DFT results

formula & system & theory & remark & core-level Hf 4f7/2 binding energy (from the vacuum level of the adsorbate-free surface, calibrated to one measured line) [eV] \\
\hline
pristine (001) facet of m-HfO₂ & surface Hf atom (bonded to 4 O, and to N of the adsorbate; 1.0 Å below the adsorbate-free surface's top heavy atom) beside reacted SiH(NMe2)3 (split into C4H13N2Si (on Hf and O) and C2H6N (on Hf)), at a coverage of 0.95/nm² & HSE06 ΔSCF on r²SCAN+rVV10 geometries & its lab check passed, but had no case like this; the surface is metastable, as it has a lower form; its calibration, in a metal, may not carry over; other products may be lower; less sure for a transition metal in a compound & 21.88 \\